Calculations on TiSe (titanium selenide) (Pnma, No. 62) with LDA yield a N(E) within ~0.4 eV of E_F of 0.624 states/eV per atom.

With AM05, we obtain for a neutral C-site vacancy in Ge₃C (R3m, No. 160) (28-atom simulation cell) a N(E) within ~0.4 eV of E_F of 0.185 states/eV per atom.

With r2SCAN, we obtain for VNbO₄ (vanadium niobium oxide) (I4̄m2, No. 119) a N(E) within ~0.4 eV of E_F of 0.335 states/eV per atom, a spin polarization near E_F of 85.62 % and a maximum local spin moment of 1.762 μB.

Calculations on C substituting for N in ZrN (I4/mmm) (under -0.75% of biaxial strain in the (001) plane, 25% C) with PBEsol yield a N(E) within ~0.4 eV of E_F of 0.281 states/eV per atom.

With LDA, we obtain for P substituting for C in NbVCO (R3m) (14.3% P) a N(E) within ~0.4 eV of E_F of 0.520 states/eV per atom.

Calculations on Hg on the In site in beta-tin-type InSb (-1% equibiaxial strain parallel to (001), Hg doping level 25%) with LDA yield a N(E) within ~0.4 eV of E_F of 0.431 states/eV per atom.

With PBE, we obtain for AgAlTe2 (R3m) a N(E) within ~0.4 eV of E_F of 0.192 states/eV per atom.

Calculations on Hf₂TiNbN₄ (hafnium titanium niobium nitride) (Pmn2₁, No. 31) with LDA yield a N(E) within ~0.4 eV of E_F of 0.365 states/eV per atom.